DFT results

As measured, TiO2 (rutile, P42/mnm) has a mean surface energy of 2.2 J/m² (anhydrous surface). r2SCAN gives the (212) surface of TiO2 (space group P42/nmc) a specific surface energy of 0.9 J m⁻².
r2SCAN predicts that Fe15Pd (310) (space group Pm-3m) has a specific surface energy of 2.4 J m⁻².
r2SCAN predicts that LiFeAlH6 (2-1-16) (space group P31c) (ISPIN = 1) has a specific surface energy of 0.8 J m⁻².
r2SCAN gives Bi2NiO6 (100) (space group P42/mnm) a specific surface energy of 1.0 J m⁻².
r2SCAN predicts that Zr2Os3Zn (0001) (space group P63/mmc) has a specific surface energy of 2.2 J m⁻².
r2SCAN gives modified-fluorite ruthenium dioxide (221) a specific surface energy of 1.7 J m⁻².
r2SCAN gives the (100) surface of NaSrNbVO6 (space group I4122) a specific surface energy of 1.0 J m⁻².
r²SCAN+rVV10 gives the (111) face of silicon tetrafluoride (SiF4) (space group I-43m) a specific surface energy of 0.1 J m⁻².
r2SCAN predicts that TaPtCu (101) (space group Ama2) has a specific surface energy of 2.4 J m⁻².
r2SCAN predicts that W4Tc (100) (space group I4/m) has a specific surface energy of 3.6 J m⁻².
r2SCAN predicts that NaIn3 (111) (space group Pm-3m) has a specific surface energy of 0.4 J m⁻².
r2SCAN predicts that the (111) surface of TiFeCoSi (space group F-43m) has a specific surface energy of 2.7 J m⁻².
r2SCAN gives K3Mg4Ga4(NO)F24·H2O (10-1) (space group P1) (remark: may be polar) a specific surface energy of 0.6 J m⁻².
r²SCAN+rVV10 gives Sr3Sn2S7 (010) (space group Pbam) a specific surface energy of 0.7 J m⁻².
r2SCAN gives Ta24Os5Au3 (312) (space group Im-3) a specific surface energy of 3.1 J m⁻².
r²SCAN+rVV10 predicts that Cu2GeSb2S6 (101) (space group P-42c) has a specific surface energy of 0.4 J m⁻².
r²SCAN+rVV10 predicts that LiZnIn3Bi4 (21-31) (space group R3m) has a specific surface energy of 0.6 J m⁻².
r2SCAN gives Mn2Cu (100) (space group Fmmm) a specific surface energy of 1.7 J m⁻².
r2SCAN predicts that the (001) face of tristrontium aluminate (Sr3Al2O6) (space group I4/mmm) has a specific surface energy of 0.7 J m⁻².
r2SCAN predicts that the (112) surface of Mn2BeAs2 (space group P42/nmc) (remark: may be polar) has a specific surface energy of 1.0 J m⁻².
r2SCAN gives the (01-12) face of lithium titanium phosphate (LiTi2(PO4)3) (space group R-3c) a specific surface energy of 0.7 J m⁻².
r2SCAN gives Ir3Te (001) (space group P4/nmm) a specific surface energy of 0.1 J m⁻².
r²SCAN+rVV10 gives the (210) surface of MgAl2SiN4 (space group Pmn21) a specific surface energy of 2.5 J m⁻².
r2SCAN predicts that Ni5Zn (301) (space group Pmmn) has a specific surface energy of 2.0 J m⁻².
r2SCAN predicts that Sr4Y4Mn2Fe3Zr3O24 (010) (space group P21/c) has a specific surface energy of 1.2 J m⁻².
r²SCAN+rVV10 gives Sn3Sb2Se3 (210) (space group Pm-3m) a specific surface energy of 0.4 J m⁻².
r2SCAN gives Ni9Ge (001) (space group P4/mmm) a specific surface energy of 2.1 J m⁻².
PBEsol predicts that VFe (101) (space group I4/mcm) has a specific surface energy of 2.7 J m⁻².
r²SCAN+rVV10 gives Sc3RhO6 (0001) (space group R-3) a specific surface energy of 1.8 J m⁻².
r²SCAN+rVV10 gives the (110) face of manganese disulfide (MnS2) (space group Pnnm) a specific surface energy of 0.4 J m⁻².
r²SCAN+rVV10 predicts that ZrNbFe4 (100) (space group F-43m) has a specific surface energy of 2.9 J m⁻².
r2SCAN predicts that ordered Ge0.625Si0.375O2 (112) (space group C2) has a specific surface energy of 1.0 J m⁻².